compound; symmetry; case; method; remark; result
thortveitite-type In2Ge2O7; -; substitutional Co impurity at the In site, 1-in-6 replacement; DFT-PBEsol; doubtful: the run may have ended in a false, metastable or unconverged electronic or spin state; "net spin moment of the cell 4 μB; largest spin moment on one atom 2.896 μB"
Zn3GeTe2F6; C2; neutral F vacancy (site 3 of 3), 36-atom cell; DFT-PBEsol; -; "net spin moment of the cell 1 μB; largest spin moment on one atom 0.173 μB"
Al2BP3; Cm; neutral B vacancy (site 2 of 2), 72-atom cell; DD-r2SCANH; doubtful; net spin moment of the cell 3 μB
B4 MgSe; -; substitutional Pt impurity at the Mg site, 1-in-24 replacement; DFT (r2SCAN); -; "net spin moment of the cell 2 μB; largest spin moment on one atom 0.959 μB"
antiferroelectric NaCN; Pmmn; O substituting for N, 1 in 16; DFT-PBEsol; -; "net spin moment of the cell 1 μB; largest spin moment on one atom 0.174 μB"
RbCaH3; #221; substitutional Y impurity at the Ca site, 1-in-8 replacement; DFT-PBEsol; doubtful; "net spin moment of the cell 0.333 μB; largest spin moment on one atom 0.049 μB"
ordered Mg0.25Cd0.75Se; #156; neutral Mg monovacancy, simulation box of 32 atoms; DFT (r2SCAN); -; "net spin moment of the cell 2 μB; largest spin moment on one atom 0.425 μB"
ZnMoO4; #13; substitutional vanadium impurity at the Zn site, 1-in-4 replacement; DFT (r2SCAN); -; "net spin moment of the cell 3 μB; largest spin moment on one atom 1.866 μB"
RbCrS2O8; P-3; P substituting for O (4-fold site), 1 in 24; DFT (r2SCAN); doubtful: the run may have ended in a false, metastable or unconverged electronic or spin state; net spin moment of the cell 10 μB
ilmenite-type MgGeO3; R-3; Au substituting for Ge, 1 in 14; DFT (LDA); -; "net spin moment of the cell 0.999 μB; largest spin moment on one atom 0.366 μB"
Nb2Sn3S6Se4; #1; substitutional vanadium impurity at the Sn site (next to 4 S and 2 Se), 1-in-6 replacement; r2SCAN+D3(BJ); doubtful: the moment doesn't fit the electron count, so bands are partly filled on this k-mesh; "net spin moment of the cell 2.503 μB; largest spin moment on one atom 1.869 μB"
Cs4Re6Se13; #15; substitutional Os impurity at the Re site (site 2 of 3), 1-in-12 replacement; DFT-PBEsol; -; "net spin moment of the cell 1 μB; largest spin moment on one atom 0.247 μB"